crystal & symmetry & system & functional & γ_surf [J m⁻²] \\
\hline
arsenopyrite-type cobalt diantimonide(001) surface & - & 8.6 Å thin film & GGA-PBEsol & 1.00 \\
Pd3Zn(0001) surface & P6_3/mmc & 6.8 Å thin film & GGA-PBE & 1.22 \\
MnP-type nickel monosilicide(001) surface & - & 11.2 Å thin film & PET-OMat-S (machine-learned potential) & 1.81 \\
InGaNAs(11-20) surface & R3m & 5.4 Å thin film & GGA-PBEsol & 0.27 \\